[HISS] MgVF6 in C2/m, +2% biaxial strain in the (100) plane, other dimensions held: magnetic moment per atom = 0.12 μ_B/atom
[r2SCAN] SrIrNi in #74, uniaxial strain ε = -1.6% along [100]: density of states within about 0.2 eV of the Fermi energy = 0.636 states/eV per atom, E_strain = 1.895 meV/atom, uniaxial stress σ (positive in tension) = -2.488 GPa
[rev-vdW-DF2] ZrTe2 in Pa-3: structural energy difference relative to the R-3m form = 267.0 meV/atom
[EV93] ZnNiO2 in Pmmm: highest spin moment of any atom = 1.432 Bohr magnetons
[MACE-MPA-0 (machine-learned potential)] Co3Au3Sn2 in #115: volume per atom = 16.1 Å3/atom
[r2SCAN] Y5Cu4Al in P4/mmm: second-order elastic constant C33 = 111.8 GPa, second-order elastic constant C44 = 40.07 GPa, ν_VRH = 0.282, polycrystalline longitudinal sound velocity = 4.637 km s⁻¹, shear sound speed (polycrystalline) = 2.555 km s⁻¹, θ_D^el = 305.7 K
[AM05] Ru3Ni2Al5 in #10, under biaxial strain of +1.5% in the (001) plane: density of states within about 0.2 eV of the Fermi energy = 0.253 states/eV per atom
[PBEsol] La2Co2SiGeP2 in #11, NSP calculation: density of states within about 0.4 eV of the Fermi energy = 0.622 states/eV per atom, ΔE vs. the FM-initialized calculation = 0.00 meV per Co atom
[LDA] C6H4F4I2N2 in #2 (remark: doubtful: it includes the strain energy of another functional's geometry): formation energy from the elements = -0.53 eV/atom
[PBEsol] Nb5CuAl4 in #123, under biaxial strain of +0.8% in the (110) plane: computed band gap = 0.00 eV
[r2SCAN] Sc6As4SeS in #5: cell parameter a = 6.668 Å, b lattice parameter = 11.53 Å, lattice constant c = 6.660 Å, density ρ = 4.684 g/cc, mean distance to the closest neighbouring atom = 2.690 Å, cell angle beta (conventional cell) = 109.5 °
[r2SCANh] InScN2 in #164, cell parameters taken from GaScN2: computed smallest direct gap = 3.007 eV
[PET-OMat-S (machine-learned potential)] Y6MoO12 in #148: volume per atom = 13.7 Å3/atom
[PBEsol] In2Ga2NSb3 in P3m1: computed band gap = 0.00 eV
[r2SCAN] Pd2CuSn4 in #166: formation energy from the elements = -0.27 eV/atom
[SOGGA] PtCo3B2 in #42: density of states within about 0.2 eV of the Fermi energy = 1.143 states/eV per atom, spin polarisation near the Fermi level = -56.93 %, highest spin moment of any atom = 1.083 Bohr magnetons